Compound; Space group; System; Theory; Remark; Result; experimental value
Ti5Ge3; P63/mcm, #193; [1-100] axis strained by -3%, remaining dimensions unchanged; DFT-PBEsol; -; "density of electronic states g(E) within roughly 0.4 eV on either side of the Fermi level 0.723 states/eV per atom; E_strained − E_unstrained 12.76 meV atom⁻¹; uniaxial stress (tension positive) -8.993 GPa"; -
L12 AuCu3; -; using the PdCu3 cell parameters; PET-OMAD-S (machine-learned potential); -; "polycrystalline P-wave velocity 4.647 km/s; shear sound speed (polycrystalline) 2.171 km/s; elastic-constant Debye temperature TD 316.0 K"; unstrained AuCu3 (Pm-3m): Debye temperature = 284 K
Ta5NbN6; Cm; at 5 GPa; SCAN; -; density of electronic states g(E) within roughly 0.4 eV on either side of the Fermi level 0.102 states/eV per atom; -
WMoN2; Imm2, #44; uniaxially strained by +2% along [100]; DFT-r2SCAN; -; "density of electronic states g(E) within roughly 0.2 eV on either side of the Fermi level 0.517 states/eV per atom; avg. Fermi velocity vF 5.881 10⁵ m/s; E_strained − E_unstrained 6.756 meV atom⁻¹; uniaxial stress (tension positive) 10.50 GPa"; -
V2TaNbO8; Pm, #6; AFM, alternating (010) planes; r2SCAN+rVV10; -; "density of electronic states g(E) within roughly 0.4 eV on either side of the Fermi level 0.397 states/eV per atom; highest spin magnetic moment among all atomic sites 1.385 μ_B"; -
LaLi2In; Fm-3m; at 2 GPa; RPBE+D3; without LO-TO splitting; highest optical phonon frequency at Γ 312 cm-1; -
LaAl2BiO6; R32, #155; -; DFT-PBEsol; -; ΔEf -2.83 eV per atom; -
HfTi3O8; Cm, #8; (001) in-plane biaxial strain of +2.4%; DFT-PBEsol; -; mean atomic volume 12.8 A^3/atom; -